Simulation summary

PBEsol on HSE06 geometries gives Ru on Ge's site in diamond-cubic Ge [Fd-3m] (at the measured lattice, charge -1, spin 1/2, about C3v symmetry, nucleus: Ge with 4 Ge at 2.45 Å, 4.08 Å from the atom with the most spin, mean of 3 alike) (remark: sensitive to the k-mesh; rough, as it's sensitive to the k-mesh; the isotropic part lacks core polarization) an isotropic component of the germanium-73 hyperfine tensor of -39.8 MHz and a uniaxial part (A∥ − A_iso)/2 of the Ge-73 hyperfine tensor of -0.71 MHz.